First-principles data

Formula	Symmetry	System	Theory	Magnetic moment per atom [μ_B/atom]
hexagonal Mn3S2Se	P63mc	-	HSE06	2.5
cubic TaRuCoGa	F-43m	biaxial ε∥ = -2%, (111) plane	HISS	0.2
tetragonal CoPt4Ni3	I4/mmm	-	r2SCAN	0.8
orthorhombic Mn3Co2Ni7	Pmmm	uniaxial strain ∥ [100]: -0.75%	PBEsol	1.1